1. α-quartz SiO2(0001) with 9.7 geminal silanols per nm², ordered monolayer of the silanetriol C7H10O3Si (O-H* + R-Si(OH)3 → O-Si(OH)2R* + H2O, R = benzyl), 3.25 molecules per nm², 2 per cell: rev-vdW-DF2 (remark: this kind of calculation missed its lab check; the silanes aren't cross-linked) monolayer thickness (from the uncoated surface's top atom to the molecules', not counting H) 6.5 Å